Calculated properties

crystal & system & functional & remark & conduction-band-edge spin splitting ΔE$_c$ (minority − majority) [eV] \\
\hline
3C-SiC (F-43m) with Zn on 6.25% of the Si sites (3.0×10²¹ cm⁻³) & periodic array of neutral dopants, at the undoped r2SCAN lattice, no spin-orbit coupling & HSE06 on r2SCAN geometries & not checked against measurements; unreliable, as the coarse k-mesh may polarize the carriers falsely; its carriers are neither clearly free nor bound & 0.032 \\